Computed values

LiLuP₂Zn in P3m1, temperature: 300 by r²SCAN → lattice thermal conductivity in its best direction at 300 K by the Boltzmann equation in r2SCAN 7.13 W/(m K), mean lattice thermal conductivity with one isotope of each element at 300 K by the Boltzmann equation in r2SCAN 6.95 W/(m K), share of the heat-carrying phonons' scattering that is by four-phonon collisions at 300 K by the Boltzmann equation in r2SCAN 6.1 %, free path beyond which half of the heat is carried at 300 K by the Boltzmann equation in r2SCAN 94.4 nm, lattice thermal conductivity along a at 300 K by the Boltzmann equation in r2SCAN 7.13 W/(m K), lattice thermal conductivity along b at 300 K by the Boltzmann equation in r2SCAN 7.13 W/(m K)